Crystal	Symmetry	Case	Functional	Remark	Result
SiMe3(NHSiMe3) adsorbed on bare wurtzite ZnO(10-10)	-	coverage 0.54 per nm², reacted: split into Si2C5H16N (on O and Zn) and CH3 (on Zn), 1 Si-C bond opened	HSE06-D3//r2SCAN+rVV10	not checked against measurements; other products may be lower	reactive adsorption energy from the gas (negative if exothermic) -2.71 eV
Ta substituting for Ti at the (131) twin boundary in C54 TiSi2	-	substituting for Ti 1.0 Å from the boundary plane, one solute atom per 0.73 nm², with a the shortest axis and c the longest	r2SCAN	not checked against measurements	segregation energy from a substitutional site in bulk TiSi2 (negative if bound) 0.26 eV
InAlP2	P-4m2	Re(In) center	DD-RSH-CAM	spin-orbit coupling matters here, and is left out; less sure for a partly filled d or f shell	transition level above valence band (+1/0) 0.85 eV; transition level below conduction band (+1/0) 1.53 eV; transition level above valence band (0/-1) 1.98 eV; transition level below conduction band (0/-1) 0.39 eV
diamond (carbon)	-	N(i) center, net spin 0 μB at charge +1 and 1 μB at charge 0	r2SCAN	such values missed their lab check	emission width at 0 K (electron capture at charge +1) 0.29 eV